Within PBEsol on HSE06 geometries, Mg on Si's site next to P on C's site in 4H-SiC (P63mc) (4H polytype, charge +1, spin 1, on the quasi-cubic site of C and the quasi-cubic site of Si, about Cs symmetry) (remark: such values missed their lab check; not corrected for spin contamination; D's sign means little) is found to have a spin-spin contribution to the zero-field splitting D of 1363 MHz and a magnitude of the zero-field splitting parameter E (spin-spin contribution only) of 425 MHz.
Zn on C's site in C (Fd-3m) (charge +1, spin 3/2, about Td symmetry) was studied in r2SCAN on HSE06 geometries (remark: such values missed their lab check; not corrected for spin contamination; values under 150 MHz may be the supercell's), where its spin-spin contribution to the zero-field splitting D equals 0.00 MHz and its magnitude of the zero-field splitting parameter E (spin-spin contribution only) equals 0.00 MHz.
Within DD-PBE0 on HSE06 geometries, C on O's site next to Mg on Hf's site in monoclinic HfO2 (P21/c) (charge 0, spin 1, on the O site with 3 Hf at a mean 2.08 Å, about C1 symmetry) (remark: such values missed their lab check; the ground state is unsure; not corrected for spin contamination) is found to have a spin-spin contribution to the zero-field splitting D of 17039 MHz and a magnitude of the zero-field splitting parameter E (spin-spin contribution only) of 155 MHz.
Within r2SCAN on HSE06 geometries, a vacancy–Si defect pair (V_Ga–Si_Ga) in gallium phosphide (GaP) (net charge +1, electron spin 3/2, roughly Cs local symmetry) (remark: such values missed their lab check; the ground state is unsure; not corrected for spin contamination; values under 150 MHz may be the supercell's) is found to have a spin-spin contribution to the zero-field splitting D of 320 MHz and a magnitude of the zero-field splitting parameter E (spin-spin contribution only) of 12 MHz.
Mg on Al's site next to N on O's site in alpha-Al2O3 (R-3c) (charge 0, spin 1, about C1 symmetry) was studied in HSE06 (remark: such values missed their lab check; not corrected for spin contamination), where its spin-spin contribution to the zero-field splitting D equals 42497 MHz and its magnitude of the zero-field splitting parameter E (spin-spin contribution only) equals 407 MHz.
A N–N defect pair (N_O–N_O) in bixbyite yttrium oxide (net charge +2, spin quantum number 1, approx. C2 local symmetry) was studied in DD-PBE0 on HSE06 geometries (remark: such values missed their lab check; not corrected for spin contamination; values under 150 MHz may be the supercell's), where its spin-spin contribution to the zero-field splitting D equals 21369 MHz and its magnitude of the zero-field splitting parameter E (spin-spin contribution only) equals 119 MHz.